[r2SCAN+rVV10] amorphous ZrO2, reaction Zr-O + H2 → Zr-H + H-O of one molecule with one Zr-O bond, at one 2.16 Å bond picked for a low product, with the attacked Zr bonded to 6 O, and the leaving O to 3 Zr at angles of 101° and 102° to the bond, with the molecule beside it, before it reacts (remark: a learned potential made the glass; other bonds change too): r(Zr_attacked–O_leaving) = 2.10 Å, internuclear distance r between the target zirconium and the molecule's hydrogen atom that attacks it = 2.30 Å, distance of the transferred hydrogen from the incoming molecule's attacking hydrogen = 0.76 Å, separation between the departing oxygen and the hydrogen being transferred = 3.48 Å